DFT results

| Compound | Space group | Case | Method | Spread of the adsorption energy of OH over BEEF-vdW's ensemble [eV] | Spread of the adsorption energy of Cl over BEEF-vdW's ensemble [eV] | Spread of the adsorption energy of Cl less that of OH over BEEF-vdW's ensemble [eV] |
|---|---|---|---|---|---|---|
| Ni4Al3Si | P-3m1 | (0001) surface | the study of adsorption in BEEF-vdW (on RPBE's structures) | 0.23 | 0.18 | 0.07 |